First-principles data

When the reaction between adsorbed cyclo[C(CH(CH3)2)CHCHC(CH3)(O)CHCH] and adsorbed O that yields adsorbed cyclo[C(C(CH3)2)CHCHC(CH3)(O)CHCH] and OH on Ru(10-11) is calculated with optB88-vdW//rev-vdW-DF2 (remark: the same calculation in rev-vdW-DF2 missed its lab check; a lower path, on which other bonds change too, may exist; only an estimate, as no saddle converged), the activation barrier from the separately adsorbed reactants is 1.54 eV. We ran rev-vdW-DF2 on the reaction Ir(EtCp)(cod)* + O* → Ir(cyclo[CCH2CH2CHCHCH2CH2CH])(EtCp)* + OH* on Ir(111) precovered with 5.0 O per nm² (1.61 nm² cell, cod: 1,5-cyclooctadiene) (remark: this method missed its lab check on clean surfaces' barriers; a lower path, on which other bonds change too, may exist; only an estimate, as no saddle converged) and found that its activation barrier from the separately adsorbed reactants is 0.99 eV.